Simulation summary

DD-PBE0 on HSE06 geometries predicts that an interstitial tungsten atom in monoclinic hafnium(IV) oxide (charge -3, spin 1/2, about C1 symmetry, nucleus: O with 4 Hf at 2.18 to 2.29 Å and 1 W at 2.23 Å, 2.23 Å from the atom with the most spin) (remark: this charge is never the stable one) has an isotropic part of the ¹⁷O hyperfine tensor of -41.7 MHz, an anisotropic part b of the ¹⁷O hyperfine interaction (A∥ = a_iso + 2b) of -3.61 MHz, a ¹⁷O quadrupolar coupling constant CQ of -1.90 MHz and a Voronoi spin population of the atom of 0.025 electrons.

r²SCAN on HSE06 geometries predicts that silicon-site hafnium adjacent to interstitial oxygen in α-quartz silicon(IV) oxide [P3221, trigonal] (charge -1, spin 1/2, about C1 symmetry, nucleus: O with 1 Si at 1.68 Å and 1 Hf at 2.05 Å, part of the defect, 2.05 Å from the atom with the most spin) (remark: in a test radical the isotropic part was over 25% off the all-electron value) has an isotropic part of the ¹⁷O hyperfine tensor of -48.5 MHz and an anisotropic part b of the ¹⁷O hyperfine interaction (A∥ = a_iso + 2b) of -74.5 MHz.

DD-PBE0 on HSE06 geometries gives aluminum-site germanium adjacent to a vacancy on the aluminum sublattice in alpha-aluminum(III) oxide [R-3c, rhombohedral] (charge +1, spin 3/2, about C3 symmetry, nucleus: O with 3 Al at 1.87 to 1.94 Å, with the most spin, mean of 3 alike) (remark: a state with opposed spins is lower; the ground state is unsure) an isotropic part of the ¹⁷O hyperfine tensor of -18.0 MHz, an anisotropic part b of the ¹⁷O hyperfine interaction (A∥ = a_iso + 2b) of -42.3 MHz, a ¹⁷O quadrupolar coupling constant CQ of -13.9 MHz and a Voronoi spin population of the atom of 0.821 electrons.